Calculated properties

HISS gives a Si dangling bond with three O neighbors and an added S atom near the polar 4H-SiC/SiO2 interface (4.6 Å into the amorphous SiO2 from interface 1, the Si face (0001) of 4H-SiC against SiO2) (remark: one site in one model; shallow levels aren't counted; a lower structure may be missing) a lowest-formation-energy charge state with the Fermi level at the valence band edge of 4H-SiC of 0.00 e and an equilibrium defect charge with EF aligned to the bottom of the conduction band of 4H-SiC of -1 e.